Calculated properties

[HISS] FeV2TeO5 (space group Cm): net moment = 0.7 μB per atom
[MACE-MPA-0 (machine-learned potential)] FeCo3Al2 (space group P4/mmm) (remark: without LO-TO splitting): top optical phonon = 344 cm⁻¹
[SevenNet-l3i5 (machine-learned potential)] ScPt6Bi (space group P4/mmm): energy of formation = -0.6 eV per atom
[PET-OMat-S (machine-learned potential)] Mn2CuPb (space group F-43m) (remark: without LO-TO splitting): top optical phonon = 167 cm⁻¹
[PBEsol+SOC] Ag2Ni2TeO6 (space group C2/m): net moment = 0.4 μB per atom
[GGA-PBEsol] Cr2C (space group Fddd): calculated band gap = 0.0 eV
[GGA-PBEsol] Pb4CdSe2Te3 (space group R3m): calculated smallest direct gap = 0.574 eV
[HSE] Hf5C4As (space group Immm): density of states within about 0.2 eV of the Fermi level = 0.131 states/eV per atom